First-principles data

Within r2SCAN+rVV10 with HSE06 band edges, P21/m Nb2Se3(10-1) on Fm-3m BaSe(100) (remark: this method failed a lab check: a barrier's change between two metals on one substrate) is found to have an n-type barrier height of 1.82 eV and a p-type barrier height of 0.85 eV. Within r2SCAN with HSE06 band edges, RhSi on Si(001), with interfacial Bi (remark: this method failed its lab check) is found to have an n-type barrier height of 0.55 eV and a p-type barrier height of 0.57 eV. Cd(0001)/pseudobrookite-type Ta3N5(011) was studied in r2SCAN+rVV10 with HSE06 band edges, where its n-type barrier height equals 0.00 eV. Within r2SCAN+rVV10 with HSE06 band edges, Ni2Si(100)/ScN(100) (remark: this method failed a lab check: a barrier's change between two metals on one substrate) is found to have an n-type barrier height of 0.15 eV and a p-type barrier height of 0.77 eV. Within r2SCAN with hybrid band edges, amorphous B2O3 on SiGe3 (remark: a learned potential made the glass; this method failed its lab check) is found to have a CBO (insulator relative to the semiconductor) of 4.46 eV and a VBO (semiconductor relative to the insulator) of 5.106 eV. TiSb2 on GaN(0001) was studied in r2SCAN with HSE06 band edges (remark: this method failed its lab check), where its n-type barrier height equals 0.64 eV and its p-type barrier height equals 2.51 eV. W(110) on CaO(110) (rock salt structure) was studied in r2SCAN+rVV10 with HSE06 band edges, where its n-type barrier height equals 1.43 eV. Ti3Pt on Ga2AsSb(110) was studied in r2SCAN with HSE06 band edges (remark: this method failed its lab check), where its n-type barrier height equals -0.10 eV and its p-type barrier height equals 0.51 eV. P4/mbm Ta3B2(100) on I4/mmm Sr2TiO4(110) was studied in r2SCAN+rVV10 with HSE06 band edges (remark: this method failed a lab check: a barrier's change between two metals on one substrate), where its n-type barrier height equals -0.01 eV and its p-type barrier height equals 3.54 eV. Within r2SCAN+rVV10 with HSE06 band edges, P63/mcm Ti5Si3(0001) on R-3m Th3N4(0001) (remark: this method failed a lab check: a barrier's change between two metals on one substrate) is found to have an n-type barrier height of 0.53 eV and a p-type barrier height of 1.70 eV. Within r2SCAN with HSE06 band edges, HfN on AlGaN2(10-10) (remark: this method failed its lab check) is found to have an n-type barrier height of 1.11 eV and a p-type barrier height of 3.08 eV. Within r2SCAN with HSE06 band edges, Zr on Cd2SeTe(001) (remark: this method failed a lab check: a barrier's change between two contacts on one III–V crystal; this method failed a lab check: a barrier's change between two nitrides or other such compounds on Si or Ge) is found to have an n-type barrier height of -0.05 eV and a p-type barrier height of 1.14 eV. Within r2SCAN with HSE06 band edges, LaRu2 on 3C-SiC(110) (remark: this method failed its lab check) is found to have an n-type barrier height of 0.19 eV and a p-type barrier height of 2.04 eV. Within r2SCAN+rVV10 with HSE06 band edges, V3B4(001)/AlGaN2(010) [wurtzite (10-10)] (remark: this method failed a lab check: a barrier's change between two metals on one substrate) is found to have an n-type barrier height of 2.03 eV and a p-type barrier height of 2.36 eV. NbSn2 on Ge(111) was studied in r2SCAN with HSE06 band edges (remark: this method failed its lab check), where its n-type barrier height equals 0.61 eV and its p-type barrier height equals 0.04 eV. Within r2SCAN with HSE06 band edges, TaC on H-terminated diamond(110) (remark: this method failed its lab check) is found to have an n-type barrier height of 4.88 eV and a p-type barrier height of 0.41 eV. amorphous Hf0.9Si0.1O1.45N0.36 on monolayer WS2 was studied in r2SCAN with hybrid band edges (remark: a learned potential made the glass; this method failed its lab check), where its CBO (insulator relative to the semiconductor) equals 1.685 eV and its VBO (semiconductor relative to the insulator) equals 1.165 eV. Within r2SCAN with HSE06 band edges, Ti5Si3 on GaN(10-10) (remark: this method failed its lab check) is found to have an n-type barrier height of 0.77 eV and a p-type barrier height of 2.38 eV. Within r2SCAN with HSE06 band edges, TiAl3 on CdSe(0001) (remark: this method failed its lab check) is found to have an n-type barrier height of -0.68 eV and a p-type barrier height of 2.10 eV. Within r2SCAN with HSE06 band edges, Ti on ZnS(110) (remark: this method failed a lab check: a barrier's change between two contacts on one III–V crystal; this method failed a lab check: a barrier's change between two nitrides or other such compounds on Si or Ge) is found to have an n-type barrier height of 0.61 eV and a p-type barrier height of 2.75 eV. When Ti on ZnS is measured, the Schottky barrier for electrons is 1.1 eV (300 K, vacuum cleaved, photoresponse). Ti5Si3(10-11)/Si(001) interface with As substituted for Si (1.69×10¹⁴ cm⁻²) was studied in hybrid DFT (HSE06) (remark: another sort of site lies lower; an idealized interface; the same calculation in r2SCAN failed its lab check), where its electron SBH equals 0.17 eV and its Schottky barrier height for holes equals 0.98 eV. IrSn on Ge(001) was studied in r2SCAN with HSE06 band edges (remark: this method failed its lab check), where its n-type barrier height equals 0.66 eV and its p-type barrier height equals -0.01 eV. Within r2SCAN with HSE06 band edges, Ho on GaSb(001) (remark: this method failed a lab check: a barrier's change between two contacts on one III–V crystal; this method failed a lab check: a barrier's change between two nitrides or other such compounds on Si or Ge; 4f levels left out) is found to have an n-type barrier height of 0.15 eV and a p-type barrier height of 0.39 eV. Mo5Ge3(110)/Sn2S3(001) was studied in r2SCAN+rVV10 with HSE06 band edges (remark: this method failed a lab check: a barrier's change between two metals on one substrate), where its n-type barrier height equals 0.75 eV and its p-type barrier height equals 0.47 eV. Within r2SCAN+rVV10 with HSE06 band edges, NbGe2(0001)/SiO2(101) (I-42d) (remark: this method failed a lab check: a barrier's change between two metals on one substrate) is found to have an n-type barrier height of 4.01 eV and a p-type barrier height of 3.81 eV. ZrGe2 on AlGaN2(000-1) was studied in r2SCAN with HSE06 band edges (remark: this method failed its lab check), where its n-type barrier height equals 2.19 eV and its p-type barrier height equals 1.99 eV. Within r2SCAN+rVV10 with HSE06 band edges, Sn(100) on CaZrO3(001) (orthorhombic perovskite structure) is found to have an n-type barrier height of 1.62 eV. LuIr2(100)/As2O5(100) was studied in r2SCAN+rVV10 with HSE06 band edges (remark: this method failed a lab check: a barrier's change between two metals on one substrate), where its n-type barrier height equals 0.08 eV and its p-type barrier height equals 3.71 eV. Within r2SCAN with HSE06 band edges, CuSe2 on Si(111) (remark: this method failed its lab check) is found to have an n-type barrier height of 0.61 eV and a p-type barrier height of 0.51 eV. Within r2SCAN with HSE06 band edges, Ti2Pd3 on GaAs(110) (remark: this method failed its lab check) is found to have an n-type barrier height of 0.50 eV and a p-type barrier height of 0.72 eV. PtSi(110)/Si(111) interface with Te substituted for Si (1.3×10¹⁴ cm⁻²) was studied in DFT (r2SCAN) (remark: an idealized interface; this method failed its lab check), where its electron SBH equals 0.33 eV and its Schottky barrier height for holes equals 0.44 eV. AgMg(110) on ZrO2(101) (tetragonal zirconia structure) was studied in r2SCAN+rVV10 with HSE06 band edges, where its n-type barrier height equals 1.10 eV.